Al (Fm-3m), adsorbed atomic H on the (111) surface, unreconstructed, with the B step (close-packed, with a triangular microfacet), on the vicinal (332) surface with terraces 13.1 Å wide, one H per 8.5 Å of step, with H in the terrace's middle, in an fcc hollow, bonded to 3 Al of the terrace
functional: GGA-PBEsol
height above the unrelaxed terrace: 0.95 Å
shortest H-Al distance: 1.92 Å

Co (Fm-3m), adsorbed atomic F on the (111) surface, unreconstructed, with the B step (close-packed, with a triangular microfacet), on the vicinal (332) surface with terraces 11.3 Å wide, one F per 7.3 Å of step, with F in the terrace's middle, in an fcc hollow, bonded to 3 Co of the terrace
functional: GGA-PBEsol
height above the unrelaxed terrace: 1.46 Å
shortest F-Co distance: 2.04 Å